crystal	symmetry	functional	remark	formation energy referenced to the P-43m phases of Cu<sub>3</sub>VS<sub>4</sub> and Li<sub>3</sub>VS<sub>4</sub> [meV atom⁻¹]
LiCu<sub>2</sub>VS<sub>4</sub>	P-42m	GGA-PBEsol	doubtful: the cell and its end members may not have kept one structure	-5.483